{"formula": "rs-MgO (16-f.u. supercell, 3 Mg replaced with Be)", "case": "one quasi-random cell, stress-free", "xc": "HSE06 on r2SCAN+rVV10 geometries", "remark": "not checked against measurements", "energy relative to 0.812 rock-salt MgO + 0.188 wurtzite BeO [meV per formula unit]": 255.0}